Simulation summary

With DFT-r2SCAN, we obtain for tetragonal MgIr4Ga3 (P4/mmm, No. 123) a mean Bader basin volume (Mg) of 4.6 Å³, a mean Bader basin volume (Ir) of 19.2 Å³ and a mean Bader basin volume (Ga) of 9.9 Å³.